First-principles data

monoclinic hafnium dioxide, pair made of a C-on-O substitution and a La-on-Hf substitution, charge state +3, at the O site coordinated by 3 Hf at 2.04–2.14 Å / DFT (r2SCAN) (remark: such values missed their lab check) / initial-state O 1s core-level binding-energy shift relative to the perfect crystal (single atom 4.0 Å from the defect center, lower value of the 2 inequivalent sites at that distance): 0.27 eV / O 1s BE shift vs. defect-free bulk in the initial-state approximation (single atom 4.0 Å from the defect centre, higher-valued of 2 environments at this distance): 0.89 eV / ΔE$_B$(O 1s) w.r.t. perfect bulk (initial-state approx., 1 atom, 4.5 Å from defect center): 0.98 eV / ΔE$_B$(O 1s) w.r.t. perfect bulk (initial-state approx., 1 atom, 4.6 Å from defect center): 0.87 eV